Simulation summary

formula; space group; case; method; remark; E_form [eV]
SnGe7; Imm2; neutral vacancy on the Ge sublattice (site 5 of 7), germanium-rich, 32 atoms/cell; PET-MAD-S 1.6 (machine-learned potential); -; 1.88
Ga8Te3SeS4; P1; neutral interstitial Ga, 32-atom cell, chemical potentials of the pure elements; PET-OMat-S+D3(BJ) (machine-learned potential); -; 0.80
L12 Tl3Y; -; neutral Y on the Tl site, thallium-rich, 32 atoms/cell; WC; doubtful: it includes the strain energy of another functional's geometry; 0.92
Co3Pd2Ni5; Cm; neutral Pd vacancy (next to 2 Co, 6 Ni and 5 Pd), 30-atom cell, from the pure elements; r2SCAN-L; doubtful: it includes the strain energy of another functional's geometry; 1.27